First-principles data

hybrid DFT (HSE06) gives Cd2SeTe in P-4m2, #115 a calculated lowest direct bandgap of 1.35 eV.

hybrid DFT (HSE06) gives CaGeO3 perovskite in Pnma a calculated lowest direct bandgap of 3.96 eV and a calculated energy gap including spin-orbit interaction of 3.89 eV.